First-principles data

With hybrid DFT (HSE06), we obtain for ordered Cd$_{0.25}$Mg$_{0.75}$O (R$\bar{3}$m, no. 166) a theoretical band gap of 3.88 eV.

Calculations on MgZn$_3$Hf$_4$N$_8$ (C2, no. 5) with hybrid DFT (HSE06) yield a volume of 13.6 Å³ per atom.

Calculations on NaHSe (P2$_1$/m, no. 11) (+2.25% [001]/[010] shear strain) with DFT (r2SCAN) yield an energy relative to the unstrained cell of 0.198 meV/atom and a shear stress of 0.150 GPa.

Calculations on BaPbUCoO$_6$ (P4/nmm, no. 129) with PBEsol+SOC (remark: doubtful) yield a net magnetic moment of 0.28 μB per atom.

With DFT-PBEsol, we obtain for LiGe$_2$As$_3$ (Imm2, no. 44) a density of states within about 0.2 eV of the Fermi level of 0.091 states/eV per atom.

With rev-vdW-DF2, we obtain for GeCl$_2$Br$_2$ (C2/c, no. 15) (pressure: 6 GPa) a volume of 23.4 Å³ per atom.

With vdW-DF2, we obtain for NbCu7 (Fm-3m) (on the lattice of CrCu7) a density of states within about 0.2 eV of the Fermi level of 0.966 states/eV per atom.

Calculations on Ni$_2$PtAl$_3$ (P3m1, no. 156) with DFT (r2SCAN) yield a volume of 13.4 Å³ per atom.

Calculations on Ir$_2$CoAl$_4$ (P4/mmm, no. 123) with DFT (r2SCAN) yield an elastic constant C13 of 139.8 GPa, an elastic constant C33 of 257.2 GPa, an elastic constant C44 of 86.79 GPa, a largest spin moment on one atom of 0.929 μB, a Poisson's ratio (Hill average) of 0.315 and a longitudinal speed of sound in a polycrystal of 5.518 km/s.

With evGW0@r2SCAN, we obtain for ordered GaSe$_{0.25}$S$_{0.75}$ (P1, no. 1) a theoretical band gap of 2.72 eV.

Calculations on C$_4$H$_{11}$NO$_2$Te (Pmn2$_1$, no. 31) with TPSS yield a mean electron effective mass of 0.98 electron masses.

Calculations on Zr8Cu2GaPd (P422) with DFT (r2SCAN) yield a lattice constant a of 6.779 Å, a lattice constant c of 5.133 Å, a density of 7.272 g/cm³ and a mean distance to the nearest neighbour of 2.757 Å.